Computed values

Compound & Case & Theory & Computed band gap E_g [eV] \\
\hline
α-yttrium sulfide fluoride & (100)-oriented surface, d_slab = 14.9 Å & DFT-HSE06 & 2.62 \\